Simulation summary

Zr3TaTc4C4 in Pma2; PBEsol; volume: 12.9 Å³ per atom
SmAgUO5 in P-1; r2SCAN; volume: 15.0 Å³ per atom
strontium zinc oxide (Sr₄ZnO₅) in Pca2₁; r2SCAN; volume: 16.2 Å³ per atom
neodymium palladium antimonide (Nd₂Pd₃Sb₄) in Pmma; r2SCAN+rVV10; volume: 23.2 Å³ per atom